{"compound": "orthorhombic Ru2Mn2ScLuSi4", "space_group": "C222", "method": "HSE", "computed band gap [eV]": 0.00}
{"compound": "rhombohedral Cd2Zn2Ca2Ba", "space_group": "R-3m", "method": "GGA-PBEsol", "computed band gap [eV]": 0.00}
{"compound": "trigonal gadolinium indate (GdInO3)", "space_group": "P3m1", "system": "1 + 1 superlattice", "method": "HSE", "computed band gap [eV]": 3.21}
{"compound": "orthorhombic GaHg3Sr2Ba2", "space_group": "Pmm2", "system": "1 + 1 superlattice", "method": "r²SCAN", "computed band gap [eV]": 0.00}
{"compound": "In2Ca2S5", "system": "nanosheet, two layers, parallel, S over In", "method": "r2SCAN+rVV10", "computed band gap [eV]": 1.19}
{"compound": "trigonal Ir2NiSi2", "space_group": "P-3m1", "method": "AM05", "computed band gap [eV]": 0.00}
{"compound": "rhombohedral W3Mo3Nb2Ta4", "space_group": "R-3m", "system": "2 + 2 superlattice", "method": "GGA-PBEsol", "computed band gap [eV]": 0.00}
{"compound": "fergusonite lutetium orthoniobate", "space_group": "C2/c", "method": "DD-PBE0", "computed band gap [eV]": 5.77}